DFT results

MgCd$_2$S$_3$ (P3m1) by GGA-PBEsol => direction-averaged hole mass m$_h$ (harmonic mean) 0.395 m₀
Cs$_2$Li$_2$SeTe (P4mm) by HLE17 => direction-averaged hole mass m$_h$ (harmonic mean) 1.200 m₀
Cs2Mg3Zr2S8 (P-1) by r²SCAN (remark: doubtful) => direction-averaged hole mass m$_h$ (harmonic mean) 1.827 m₀
Rb$_2$PoCl$_6$ (Fm$\bar{3}$m) by MS-B86bl => direction-averaged hole mass m$_h$ (harmonic mean) 3.518 m₀
Al$_3$GaS$_3$Se$_3$ (R3) by r²SCAN => direction-averaged hole mass m$_h$ (harmonic mean) 0.846 m₀, G$_{Hill}$ 45.71 GPa, isotropic Young's modulus in the Voigt–Reuss–Hill (VRH) scheme 117.4 GPa, second-order elastic constant C$_{11}$ 160.5 GPa, second-order elastic constant C$_{12}$ 66.02 GPa
ZnScGaSe$_3$Te (P1) by r²SCAN (remark: doubtful) => direction-averaged hole mass m$_h$ (harmonic mean) 1.627 m₀
BaSr$_2$CaO$_4$ (P4/mmm) by AM05 => direction-averaged hole mass m$_h$ (harmonic mean) 0.833 m₀
CuNbF$_6$ (Fm$\bar{3}$m) by SCAN+rVV10 (remark: doubtful) => direction-averaged hole mass m$_h$ (harmonic mean) 2.548 m₀